Ag<sub>2</sub>In<sub>3</sub>Sn<sub>2</sub> (C2/m), (110) face, 8.4 Å thick film
functional: PBEsol
E<sub>vac</sub> − E<sub>F</sub>: 4.1 eV

PtCu<sub>3</sub> (P6<sub>3</sub>/mmc), (0001) face, 8.4 Å thick film
functional: TM
E<sub>vac</sub> − E<sub>F</sub>: 5.1 eV

Sc3Pt2Sn3 (P-62m), (10-10) surface, 6.4 Å film
functional: HSE06
E<sub>vac</sub> − E<sub>F</sub>: 3.9 eV

TaVB<sub>4</sub> (P6/mmm), (11-20) face, 6.1 Å thick film
functional: optPBE-vdW
E<sub>vac</sub> − E<sub>F</sub>: 5.2 eV

Sr<sub>2</sub>Cu<sub>6</sub>As<sub>5</sub> (I4/mmm), (101) face, 8.2 Å thick film
functional: PBEsol
remark: doubtful: the cells may differ in a second way, such as a distortion that only some of them made, so their differences needn't come from the stated change
E<sub>vac</sub> − E<sub>F</sub>: 4.4 eV

Nb<sub>2</sub>Ru (I4/mmm), (001) face, 19.1 Å thick film
functional: HSE06
E<sub>vac</sub> − E<sub>F</sub>: 4.2 eV

Ag<sub>2</sub>Cu<sub>2</sub>In (R-3m), (10-11) face, 7.5 Å thick film
functional: r2SCAN+D3(BJ)-ATM
E<sub>vac</sub> − E<sub>F</sub>: 4.1 eV

TiBi<sub>2</sub> (I4/mcm), (101) face, 6.7 Å thick film
functional: optB86b-vdW
E<sub>vac</sub> − E<sub>F</sub>: 4.3 eV

MoNi<sub>2</sub> (P6/mmm), (11-20) face, 10.1 Å thick film
functional: PBEsol
E<sub>vac</sub> − E<sub>F</sub>: 5.0 eV

TaIrZn<sub>2</sub> (I-4m2), (100) face, 8.3 Å thick film
functional: PBEsol
E<sub>vac</sub> − E<sub>F</sub>: 4.7 eV

SrAgCrTe3 (P21/m), (010) surface, 6.3 Å film
functional: r2SCAN
E<sub>vac</sub> − E<sub>F</sub>: 4.2 eV

HfZr<sub>2</sub>MoC<sub>4</sub> (R3m), (11-20) face, 4.8 Å thick film
functional: r2SCAN+SOC
E<sub>vac</sub> − E<sub>F</sub>: 3.7 eV

Nb<sub>2</sub>Se, two-dimensional crystal
functional: HSE06
E<sub>vac</sub> − E<sub>F</sub>: 4.0 eV

Ca<sub>5</sub>Zn<sub>4</sub>Ga (P4/mmm), (110) face, 10.2 Å thick film
functional: r2SCAN
E<sub>vac</sub> − E<sub>F</sub>: 3.1 eV

TaV<sub>2</sub>N (C2/m), (010) face, 8.7 Å thick film
functional: rev-vdW-DF2
E<sub>vac</sub> − E<sub>F</sub>: 4.6 eV

Ta<sub>2</sub>Pt (I4/mmm), (110) face, 9.9 Å thick film
functional: r2SCAN
E<sub>vac</sub> − E<sub>F</sub>: 4.3 eV

TaSn<sub>2</sub>S<sub>4</sub>Se<sub>2</sub> (Cm), two-dimensional crystal, 2L
functional: LDA
remark: doubtful
E<sub>vac</sub> − E<sub>F</sub>: 5.6 eV

Sr2NiCu3Si2 (P3m1), (11-20) surface, 10.2 Å film
functional: WC
E<sub>vac</sub> − E<sub>F</sub>: 2.9 eV

Y6Rh5Cu (Cmmm), (010) surface, 7.2 Å film
functional: r2SCAN
E<sub>vac</sub> − E<sub>F</sub>: 3.5 eV

Au3In3BiSb2 (P3m1), (11-20) surface, 6.9 Å film
functional: HSE06
remark: doubtful
E<sub>vac</sub> − E<sub>F</sub>: 4.3 eV

Sc<sub>2</sub>MnFeCGe<sub>2</sub> (Cm), (010) face, 7.3 Å thick film
functional: LDA
E<sub>vac</sub> − E<sub>F</sub>: 4.1 eV

La4PdAg3 (P4/mmm), (110) surface, 5.3 Å film
functional: r2SCAN+rVV10
E<sub>vac</sub> − E<sub>F</sub>: 2.8 eV

Pt<sub>4</sub>Pd<sub>5</sub>Zn (Pmmm), (110) face, 6.7 Å thick film
functional: HSE06
E<sub>vac</sub> − E<sub>F</sub>: 5.4 eV

K2Cd3SnP4 (Cm), (010) surface, 6.4 Å film
functional: optB88-vdW
E<sub>vac</sub> − E<sub>F</sub>: 4.3 eV

MoSi2-type Au<sub>2</sub>Al, (101) face, 9.3 Å thick film
functional: r2SCAN+SOC
E<sub>vac</sub> − E<sub>F</sub>: 4.6 eV

L12 Pt<sub>3</sub>Sn (Pm-3m), (111) face, 11.6 Å thick film
functional: PBEsol
E<sub>vac</sub> − E<sub>F</sub>: 5.3 eV

MgHfPtPd (F-43m), (110) face, 4.6 Å thick film
functional: r2SCAN
E<sub>vac</sub> − E<sub>F</sub>: 3.9 eV

MnGe<sub>2</sub> (I4/mcm), (101) face, 13.2 Å thick film
functional: r2SCAN+rVV10
E<sub>vac</sub> − E<sub>F</sub>: 4.5 eV

Hf2Se, (0001) film, about 12 Å thick
functional: PBEsol
E<sub>vac</sub> − E<sub>F</sub>: 4.3 eV

NiAuSn<sub>6</sub> (R-3), (11-20) face, 12.7 Å thick film
functional: SOGGA
E<sub>vac</sub> − E<sub>F</sub>: 4.2 eV

MgNi<sub>2</sub>P<sub>2</sub> (I4/mmm), (100) face, 5.7 Å thick film
functional: PBEsol
E<sub>vac</sub> − E<sub>F</sub>: 4.5 eV

211 MAX phase Hf<sub>2</sub>AlC, (10-10) face, 11.2 Å thick film
functional: HSEsol
E<sub>vac</sub> − E<sub>F</sub>: 3.8 eV